Simulation summary

single V atom adsorbed on the bare (001) surface of W₂N in the tetragonal β-Mo₂N structure | r²SCAN+rVV10 (remark: this method missed its lab check on barriers; the adatom is metastable, as it's lower once it enters or rearranges the surface; it may sink or react before it hops; functionals disagree on its spin; the slab's magnetism may be an artefact; the surface is metastable, as it has a lower form) | adatom migration barrier for hopping in the most favourable direction 0.677 eV
lone Co adatom on the Sb-alloyed Mo(110) surface, with Sb in 25% of top-layer sites | GGA-PBEsol (remark: not checked against measurements; the adatom is metastable, as it's lower once it enters or rearranges the surface; functionals disagree on its spin; the added element's arrangement is assumed) | adatom migration barrier for hopping in the most favourable direction 0.949 eV
one Ge adatom on a diamond(111) surface whose top C atoms each carry one H | GGA-PBEsol (remark: the same calculation in r2SCAN+rVV10 missed its lab check on barriers) | adatom migration barrier for hopping in the most favourable direction 0.045 eV
one adsorbed Bi atom on an Pt(111) substrate | RPBE (remark: the same calculation in r2SCAN+rVV10 missed its lab check on barriers) | adatom migration barrier for hopping in the most favourable direction 0.205 eV